Simulation summary

1. the gas-phase oxidative addition NiCl2 + CH3CH2I → Ni(C2H5)Cl2I: transition-state theory with Eckart tunneling on r2SCAN-D4//ωB97X-D3(BJ) (remark: the same calculation in ωB97M-V missed its lab check on rates; may be far slower at low pressure; backside and radical paths weren't searched) log10 k at 100 °C (high-pressure limit, k in cm³ molecule⁻¹ s⁻¹) -18.3, log10 k at 200 °C (high-pressure limit, k in cm³ molecule⁻¹ s⁻¹) -17.2, log10 k at 300 °C (high-pressure limit, k in cm³ molecule⁻¹ s⁻¹) -16.5, log10 k at 400 °C (high-pressure limit, k in cm³ molecule⁻¹ s⁻¹) -15.9